compound  system  theory  remark  result
amorphous In-Ga-Zn oxide (In:Ga:Zn = 5:1:6)  metal atom (of those within 4 Å) whose 1s level changes most at interstitial H (charge +1)  LAK ΔSCF on r2SCAN geometries  not checked against measurements; a learned potential made the glass; without the cell's charged background, about 0.2 eV higher per unit of positive charge; some sites include a lasting rearrangement of the glass  ΔEB(In 3d) relative to the In average in the defect-free film (mean of 13 sites where the atom is In) 0.38 eV; minimum In 3d core-level shift (CLS) across 13 In sites, referenced to the mean In binding energy in the defect-free film -0.06 eV; In 3d binding energy minus its mean over In atoms in the defect-free film, highest of 13 sites where the atom in question is In 0.97 eV
amorphous oxide of In and Zn in the atomic ratio 5:1  In atom (neighbours O at 2.13, 2.15, 2.16, 2.18, 2.25 and 2.26 Å; nearest metal In at 3.20 Å; 2.8 Å from the defect) at interstitial H (charge +1; as a hydroxyl; nearest metals In at 2.6 Å, In at 2.7 Å, In at 2.8 Å, In at 2.9 Å and In at 3.0 Å)  LAK ΔSCF on r2SCAN geometries  not checked against measurements; a learned potential made the glass; without the cell's charged background, about 0.2 eV higher per unit of positive charge  In 3d core-level binding energy shift relative to the In average in the defect-free film 0.04 eV